First-principles data

Mg-Sc-Pt compound Mg8ScPt6 (R-3, #148), (11-20) surface, 7.7 Å thick layer
functional: hybrid DFT (HSE06)
near-Fermi-level density of states (DOS, window half-width ≈ 0.2 eV): 0.333 states/eV per atom

cesium rubidium gallium fluoride (Cs2RbGaF6) (Fm-3m, #225), (110) surface, 9.7 Å thick layer
functional: DFT-PBEsol
electron affinity: 1.83 eV

SnNiRhLaSb(100) surface (P4/nmm, #129), 8.8 Å thick layer
functional: DFT (r2SCAN)
average nearest-neighbour interatomic distance: 2.663 Å
extent of the slab's atomic coordinates along the surface normal: 7.056 Å
minimum interatomic distance: 2.449 Å

Fe-Ir-Co compound Fe3Ir3Co8 (Cmmm, #65)
functional: SevenNet-0 (machine-learned potential)
bulk modulus K: 206 GPa

strontium calcium manganese selenide (SrCaMnSe3) (Cmcm, #63), Fe_Mn, 1 out of 6
functional: TM
remark: not the ground state; doubtful
calculated widest DOS gap near the Fermi level EF: 0.664 eV
calculated electronic gap between occupied and empty levels: 0.664 eV

3R-silver gallate, B_Ga, 1 out of 7
functional: DFT (r2SCAN)
remark: doubtful: the result may have an error that comes from the set-up or the analysis
average bond length at the dopant site (6 nearest neighbors): 1.980 Å

B33 HfPt (Cmcm), neutral Pt-on-Hf antisite, 24-atom cell
functional: mBEEF
near-Fermi-level density of states (DOS, window half-width ≈ 0.4 eV): 0.505 states/eV per atom

Ba-Sr-Zn compound Ba2Sr2Zn (I4/mmm, #139), (110) surface, 8.7 Å thick layer
functional: DFT (r2SCAN)
average nearest-neighbour interatomic distance: 3.752 Å
extent of the slab's atomic coordinates along the surface normal: 5.946 Å
minimum interatomic distance: 3.346 Å

Mg2SSe(010) surface (Pmmn, #59), 10.6 Å thick layer
functional: DFT (LDA)
calculated min. direct gap: 2.357 eV

iron gallium sulfide (Fe2Ga2S5), Al_Fe in a sheet, 1 out of 8
functional: DFT (r2SCAN)
remark: not the ground state; doubtful: the cells may be in different spin or electronic states, so their differences needn't come from the stated change
near-Fermi-level density of states (DOS, window half-width ≈ 0.4 eV): 0.270 states/eV per atom

K2CdGeS4 (I-42m)
functional: DFT-PBEsol
electron effective mass: 0.55 m_e

Ta-W compound TaW2 (P6_3/mmc, #194)
functional: DFT (r2SCAN)
a: 5.277 Å
c: 8.613 Å
calculated density: 17.54 g/cm3
average nearest-neighbour interatomic distance: 2.742 Å
mean separation ⟨d⟩ between tantalum and its 16 closest neighbors: 3.125 Å

yttrium scandium arsenide (Y4ScAs5) (I4/m, #87), (100) surface, 9.0 Å thick layer
functional: hybrid DFT (HSE06)
calculated energy band gap: 0.38 eV

MgCdZn2O4 (P-42m), neutral Zn vacancy, 32-atom cell
functional: DFT (LDA)
net spin magnetization integrated over the cell: 1.948 μ_B
largest atomic spin magnetic moment: 0.307 μ_B

niobium silicide (Nb3Si2) (P4/mbm, #127)
functional: DFT-PBEsol
near-Fermi-level density of states (DOS, window half-width ≈ 0.4 eV): 0.590 states/eV per atom

yttrium lutetium scandium oxide (YLuSc2O6) (R3, #146), Sc_Lu⁰, relative to the pure elements, supercell of 40 atoms
functional: DFT (r2SCAN)
defect formation energy: 0.18 eV

indium gallium telluride (InGaTe3) (P2_1/c, #14), (010) surface, 8.1 Å thick layer
functional: hybrid DFT (HSE06)
electron affinity: 4.06 eV

Ti4C2SSe (P-6m2, #187), As_S, 1 out of 4
functional: DFT (r2SCAN)
near-Fermi-level density of states (DOS, window half-width ≈ 0.4 eV): 0.304 states/eV per atom

MgSc2SnO6 (R3), Zn substituting for Mg, 1 in 4
functional: MS1
remark: doubtful: it includes the strain energy of another functional's geometry
substitution energy: 3.13 eV

GaY4TeSe2 (P2/m, #10), Sn_Ga, 1 out of 4
functional: rMS-RPBEl
remark: doubtful: it includes the strain energy of another functional's geometry
substitution energy: -0.29 eV

U-Pt-In compound UPtIn (P-62m, #189)
functional: MACE-MPA-0 (machine-learned potential)
atomic volume: 21.8 Å3/atom

Mn-Fe compound Mn3Fe (I4/mmm, #139), (100) surface, 3.5 Å thick layer
functional: DFT (r2SCAN)
remark: doubtful: the cells may differ in a second way, such as a distortion that only some of them made, so their differences needn't come from the stated change
WF: 3.82 eV

ZnV4C2S (P-6m2, #187), C_S⁰, relative to the pure elements, supercell of 32 atoms
functional: hybrid DFT (HSE06)
remark: doubtful: it includes the strain energy of another functional's geometry
defect formation energy: 1.15 eV

gallium aluminum antimonide (GaAlSb2) (I-42d, #122), As_Sb, 1 out of 16
functional: GW (G0W0 from HSE06)
calculated widest DOS gap near the Fermi level EF: 1.313 eV
calculated electronic gap between occupied and empty levels: 1.313 eV

Ge5Si3C2(100) surface (Imm2, #44), 5.4 Å thick layer
functional: DFT (LDA)
remark: doubtful: the cells may differ in a second way, such as a distortion that only some of them made, so their differences needn't come from the stated change
surface energy: 1.27 J m⁻²

Sc3CP(110) surface (Cmcm, #63), 13.3 Å thick layer
functional: HSE03
WF: 3.49 eV

InSbO3(11-20) surface (R3m, #160), 11.9 Å thick layer
functional: DFT-PBEsol
remark: doubtful: the cells may differ in a second way, such as a distortion that only some of them made, so their differences needn't come from the stated change
surface energy: 0.85 J m⁻²

Zr2RhPt3Si4 (P-4m2)
functional: PBEsol+DMFT
largest local d moment surviving at long times in the paramagnet: 0.062 μ_B
max. instantaneous d moment: 1.185 μ_B

yttrium silicide (YSi3) (I4/mmm, #139), Gd_Y (site 1 of 2), 1 out of 8
functional: DFT-PBEsol
a: 7.145 Å
c: 10.74 Å
average bond length at the dopant site (12 nearest neighbors): 2.986 Å
lattice volume change on a per-atom basis: 0.065 %

niobium nickel antimonide (Nb3Ni5Sb5) (C2, #5), (100) surface, 9.2 Å thick layer
functional: SevenNet-l3i5 (machine-learned potential)
surface energy: 1.14 J m⁻²

chalcopyrite-type zinc tin diphosphide, Ta_Sn, 1 out of 8
functional: M06-2X
remark: doubtful
calculated widest DOS gap near the Fermi level EF: 3.067 eV
experiment: undoped ZnSnP2 (I-42d): band gap = 1.45 eV (298 K)

silver indium gallium selenide (Ag3In2GaSe6) (C2, #5), Va_Se⁰ (site 3 of 6), 24 atoms/cell
functional: hybrid DFT (HSE06)
calculated widest DOS gap near the Fermi level EF: 1.456 eV
calculated electronic gap between occupied and empty levels: 1.456 eV